crystal	symmetry	system	method	maximum first-shell N–neighbour separation r_max [angstrom]	avg. transverse strain ε_T [%]
Sc₃Ta₃Al₂N₂	Amm2	under uniaxial strain of +1% in the [100] direction	GGA-PBEsol	2.249	-0.279
Hf₂Ti₂NbN₅	Cm	under uniaxial strain of +2% in the [001] direction	GGA-PBEsol	2.328	-0.413